Calculated properties

compound	symmetry	system	measured	method	remark	result
ordered Ta0.4Nb0.6C	Immm	-1.5% [100] uniaxial strain	-	revPBE	-	calculated electronic band gap 0.0 eV
rhombohedral TiBaO3	R3m	-	-	r²SCAN	-	energy relative to the P4mm phase -2.06 meV per atom
MoHfN2	P-3m1	-	-	LDA	doubtful: the k-mesh, or the interpolation on it, may be too coarse	DOS near E_F (about ±0.2 eV) 0.287 states/eV per atom; avg. Fermi velocity v_F 3.451 10⁵ m/s
ZrO2	P4_2/nmc	-	band gap 5.8 eV (tetragonal)	LDA	-	calculated electronic band gap 4.0 eV